| Compound | Symmetry | Method | Remark | Formation enthalpy [eV atom⁻¹] |
|---|---|---|---|---|
| HgMgNa₂ | P6₃/mmc | LDA | - | -0.16 |
| Ba2ZrPbO6 | P4/mmm | PBE | doubtful: it includes the strain energy of another functional's geometry | -2.47 |